DFT results

rev-vdW-DF2 predicts that MoCl4/Si-terminated Mo3Si(110) with an I precoverage of 5.9 nm⁻² (1.35 nm² cell) has a Bader net charge Q_ads of -0.13 e, an adsorption-induced work function shift Δφ of 0.65 eV and a highest harmonic wavenumber of the adsorbate of 409 cm⁻¹.

dielectric-dependent range-separated hybrid r2SCAN gives an interstitial of Fe within the atomic layer of free-standing single-layer InSe (remark: the defect holds the carrier little better than the perfect sheet does; its charges may be different centres; a charge is only barely stable; such values missed their lab check) a (+2/+1) CTL above the VBM of 0.37 eV, a (+2/+1) CTL below the CBM of 2.81 eV and a CTL (+2/+1) w.r.t. vacuum of -6.58 eV.

r2SCAN+rVV10 predicts that initially clean Ru(10-10) after adsorption of 1.1 H atoms per nm² (0.92 nm² cell) (remark: from a provisional projection; r2SCAN+rVV10's magnetism here may be an artefact) has a ⟨ICOHP⟩ of H–Ru bonds, added H bound to 2 Ru of -2.14 eV and a mean H-Ru bond order (ICOBI) for added H bonded to 2 Ru of 0.34.

RPBE on r2SCAN geometries gives the recoil ejection of Mo from the surface of F-modified Mo(110) (4.8 F nm⁻² added to the bare surface) (kick along the outward normal to the Mo atom, which has 10 Mo-Mo and 2 Mo-F bonds to the surface and lies 1.37 Å below the highest atom, 0.84 nm² cell at 0 K) (remark: the same calculation in r2SCAN missed its lab check on differences between elements' cohesive energies) an energy required to fully detach neutral Mo without re-optimisation of any atomic positions of 6.56 eV.

r2SCAN meta-GGA predicts that an O atom (bonded to 2 In and 1 Zn; to 3 In and 1 Zn without the defect; 3.06 Å from the defect) at an O vacancy (charge +2; the missing O was bonded to 1 In and 2 Ga; nearest metals Ga at 1.7 Å, Ga at 2.2 Å, In at 2.3 Å, Zn at 3.1 Å and In at 3.3 Å) in amorphous multicomponent oxide with In, Ga and Zn cations in a mole ratio of 2:1:1 (remark: such values missed their lab check; a learned potential made the glass; includes a lasting rearrangement of the glass) has a ¹⁷O quadrupole coupling constant (C_Q) of 1.73 MHz and an electric field gradient asymmetry parameter of 0.50.

PBEsol on HSE06 geometries gives Tc incorporated on the Al sublattice in α-Al2O3 (charge 0, spin 1, about C1 symmetry, nucleus: O with 3 Al at 1.82 to 1.96 Å and 1 Tc at 2.04 Å, 2.04 Å from the atom with the most spin) a ¹⁷O isotropic hyperfine coupling constant of -1.23 MHz, an anisotropic ¹⁷O hyperfine coupling constant b (A∥ = a + 2b) of -3.74 MHz, a ¹⁷O nuclear quadrupole coupling e²Qq/h of 2.47 MHz and a spin density integrated over the atom's Voronoi cell of 0.052 electrons.

r2SCAN+rVV10//rev-vdW-DF2 predicts that HCN(a) → CN(a) + H(a) on the Ir(100) facet (remark: the same calculation in rev-vdW-DF2 missed its lab check) has a forward activation barrier from the adsorbed reactant of 0.65 eV and a transition-state energy relative to the gas-phase reactant of -1.87 eV.

r2SCAN meta-GGA gives an In atom (bonded to 6 O; to 5 O without the defect; 3.42 Å from the defect) at an O vacancy holding two H (charge +2; as one H on metal and a hydroxyl; the missing O was bonded to 4 Zn; nearest metals Zn at 1.9 Å, Zn at 1.9 Å, Zn at 2.1 Å, Zn at 3.2 Å and Zn at 3.4 Å) in amorphous ternary oxide containing indium and zinc in a mole ratio of 1 to 3 (remark: not checked against measurements; a learned potential made the glass; without the cell's charged background, about 0.2 eV higher per unit of positive charge; with the core hole its sign may differ) an In 1s XPS binding energy shift (initial-state approximation) referenced to the mean of all In sites in the defect-free film of 0.24 eV and an In 1s BE shift (initial state only, same atom, defective minus pristine) of -0.05 eV.

PBEsol at r2SCAN's lattice predicts that a pair made of H at an interstitial site and Ti incorporated on the Hf sublattice in HfZrO4 (hafnium zirconium oxide) (Pc, no. 7) (polar orthorhombic phase, Hf and Zr in alternate (001) planes, charge 0, C1 symmetry, local vibrational mode: the 2nd highest of 3, a bend or wag of H across its bond to O) has an ω_harm of 848 cm⁻¹.

rev-vdW-DF2 predicts that the band of the wag of CH2 bonded to Al and C (mixed with the rock of CH3 bonded to C; 2 modes per cell) at the reacting site after the step O-H* + AlEt3 → O-AlEt2* + C2H6 on hydroxylated monoclinic HfO2(-111), with 2.3 terminal OH and 2.3 bridging OH per nm² (1.3 nm² cell) (remark: such values missed their lab check in r2SCAN+rVV10; the product may have lower forms) has an intensity-weighted band centre (harmonic) of 1181 cm⁻¹.

DFT-LDA predicts that ZrSSe stacked AbC AcB on a SnS2 layer, its S side down and Se side up (S-Zr-Se) (sites lettered from the bottom, anions in capitals, strained to a common lattice) (remark: not checked against measurements) has an interlayer distance between facing atomic planes of 2.891 Å, a ΔV (top vacuum − bottom vacuum) of 9.4 mV, an interlayer shear mode frequency in the rigid-layer approximation of 13.5 cm⁻¹ and an interlayer breathing mode frequency in the rigid-layer approximation of 33.8 cm⁻¹.

HSE06 hybrid DFT gives a pair made of Mg incorporated on the Si sublattice and B incorporated on the C sublattice in 4H-SiC (P63mc, no. 186) (on the hexagonal site of Si and the quasi-cubic site of C, net spin 2 μB at charge +1 and 1 μB at charge 0, in a metastable form at charge +1) (remark: one charge is never the lowest (negative U); such energies were too low in their lab check) a vertical PL energy, conduction band electron captured by the defect at q = +1 of 2.55 eV and a vertical excitation energy from the VBM to the defect level, initial charge state +1 of 0.59 eV.